crystal; symmetry; case; functional; electronic DOS in a window of about ±0.4 eV centered on the Fermi energy [states/eV per atom]
trigonal titanium niobium silicide TiNbSi; P31m; substitutional Mo on the Ti site, 1 in 9; PBEsol; 0.778
L12 VRh₃; -; -; HSE06; 0.437